When Ba2BiTaO6 (space group R-3) is calculated with PBEsol, the E − E(Fm$\bar{3}$m) is -24.10 meV atom⁻¹.